Computed values

Q: What does r²SCAN, from the optical spectrum give for CaLuC4 (I4_1/amd, No. 141)?
A: The conduction-electron plasma energy is 4.15 eV.

Task: estimate the r²SCAN, from the optical spectrum result for BaIrSi (P213).
Answer: conduction-electron plasma energy 2.91 eV

Q: What does r²SCAN+rVV10, from the optical spectrum give for Hg4BClF3 (Pm, No. 6)?
A: The conduction-electron plasma energy is 4.71 eV.

Task: estimate the r²SCAN, from the optical spectrum result for BaPt6B4 (P-3m1, No. 164).
Answer: conduction-electron plasma energy 4.25 eV

Task: estimate the r²SCAN+rVV10, from the optical spectrum result for C11b NbSi2 (I4/mmm, No. 139).
Answer: conduction-electron plasma energy 5.48 eV
Experimentally, NbSi2 (P6222) has a plasma energy of 2.3 eV (optical).

Task: estimate the r²SCAN, from the optical spectrum result for Ca2AuIn (Fm-3m, No. 225).
Answer: conduction-electron plasma energy 6.51 eV

Task: estimate the r²SCAN, from the optical spectrum result for AlB2-type CrB2.
Answer: conduction-electron plasma energy 4.21 eV

Task: estimate the PBEsol, from the optical spectrum result for SrCa3Pd (Pm-3m) (wavelength: 633, thickness: 10).
Answer: conduction-electron plasma energy 3.41 eV